First-principles data

Within LAK + Landauer transport, P at the Σ9 symmetric tilt GB in fcc Ir with boundary plane (114) and tilt axis [1-10] (substituted for Ir, areal solute concentration 0.8 atoms/nm²) (remark: the same calculation in r2SCAN missed its lab check on pure metals' clean boundaries; a lower structure may exist; may not be converged) is found to have a specific resistance added to the clean boundary's of 0.021 fΩ m², a specific resistance of 0.591 fΩ m², a mean electron reflection probability of 54.3 % and a Landauer conductance per area of 0.9193 ×10¹⁵ S/m².
Within LAK + Landauer transport, the Ni impurity in a Σ5(001) twist boundary of FCC Cu (substituted for Cu, areal solute concentration 3.13 atoms/nm²) (remark: the same calculation in r2SCAN missed its lab check on pure metals' clean boundaries; the solute hardly binds there; the solute's site lies off the boundary plane; may not be converged) is found to have a specific resistance added to the clean boundary's of 0.041 fΩ m², a specific resistance of 0.197 fΩ m², a mean electron reflection probability of 17.9 % and a Landauer conductance per area of 0.9067 ×10¹⁵ S/m².
Within r²SCAN + Landauer transport, C at the grain boundary of a Σ3 (110) twist bicrystal of bcc W (interstitial segregant, 1.17 atoms/nm² of boundary) (remark: this method missed its lab check on pure metals' clean boundaries; the functionals differ widely on the added resistance; may not be converged) is found to have a specific resistance added to the clean boundary's of -0.15 fΩ m², a specific resistance of 1.36 fΩ m², a mean electron reflection probability of 52.2 % and a Landauer conductance per area of 0.3837 ×10¹⁵ S/m².
Within r²SCAN + Landauer transport, Cu-for-Ni substitution at the Σ7 [-111] (321) symmetrical tilt GB of NiAl (CsCl prototype) (solute concentration per unit boundary area: 1.09 nm⁻²) (remark: this method missed its lab check on pure metals' clean boundaries; may not be converged) is found to have a specific resistance added to the clean boundary's of 0.017 fΩ m², a specific resistance of 0.756 fΩ m², a mean electron reflection probability of 44.1 % and a Landauer conductance per area of 0.5833 ×10¹⁵ S/m².
Within r²SCAN + Landauer transport, the W-decorated Σ9 (221)[1-10] symmetric tilt grain boundary in bcc Mo (substituted for Mo, areal solute concentration 1.12 atoms/nm²) (remark: this method missed its lab check on pure metals' clean boundaries; the solute hardly binds there; the solute's site lies off the boundary plane; may not be converged) is found to have a specific resistance added to the clean boundary's of 0.004 fΩ m², a specific resistance of 0.898 fΩ m², a mean electron reflection probability of 51.8 % and a Landauer conductance per area of 0.5768 ×10¹⁵ S/m².
Within LAK + Landauer transport, P substituting for Al at the Σ5 (310)[001] symmetric tilt grain boundary in θ-CuAl2 (solute concentration per unit boundary area: 2.2 nm⁻²) (remark: the same calculation in r2SCAN missed its lab check on pure metals' clean boundaries; may include another fault beside the boundary; may not be converged) is found to have a specific resistance added to the clean boundary's of 0.233 fΩ m², a specific resistance of 0.757 fΩ m², a mean electron reflection probability of 40.8 % and a Landauer conductance per area of 0.5385 ×10¹⁵ S/m².
Ag substituting for Al at the Σ3 (111)[1-10] symmetric tilt grain boundary in CsCl-type RuAl (solute concentration per unit boundary area: 3.24 nm⁻²) was studied in LAK + Landauer transport (remark: the same calculation in r2SCAN missed its lab check on pure metals' clean boundaries; may not be converged), where its specific resistance added to the clean boundary's equals -0.41 fΩ m², its specific resistance equals 1.12 fΩ m², its mean electron reflection probability equals 60.8 % and its Landauer conductance per area equals 0.5443 ×10¹⁵ S/m².